DFT results

Formula & Space group & Theory & Density [g/cm³] & E_hull (compound itself excluded from the hull) [meV per atom] \\
\hline
Li4Fe3Cr3V2O16 & P-1, No. 2 & r2SCAN+U & 4.12 & 77 \\